First-principles data

intermediate in the gas-phase ligand metathesis MoBr4 + BH3 → MoHBr3 + BH2Br, S = 1, with both the original and the newly formed bonds
functional: ωB97X-V
Mo-B distance (additional bond between the two reactants): 2.24 Å
Mo-B Mayer bond order (additional bond between the two reactants): 0.48
Mo-H distance (additional bond between the two reactants): 1.94 Å
Mo-H Mayer bond order (additional bond between the two reactants): 0.28
total Hirshfeld charge on the first reactant's atoms: 0.08 e
net spin population on the first reactant's atoms: 1.97